Calculations on BaCdSiSe4 in Ama2 with an optimally tuned hybrid (PBE-based, with a spin-orbit correction) yield a calculated excess of the least direct gap over the band gap, by the optimally tuned hybrid of 0.00 eV.

Calculations on K3CuS2 in R-3c with an optimally tuned hybrid (PBE-based, with a spin-orbit correction) yield a calculated excess of the least direct gap over the band gap, by the optimally tuned hybrid of 0.10 eV.

With an optimally tuned hybrid (PBE-based, with a spin-orbit correction), we obtain for SrGe7N10 in Pc a calculated excess of the least direct gap over the band gap, by the optimally tuned hybrid of 0.13 eV.

Calculations on In2SeS2 in I41md with an optimally tuned hybrid (PBE-based, with a spin-orbit correction) yield a calculated excess of the least direct gap over the band gap, by the optimally tuned hybrid of 0.00 eV.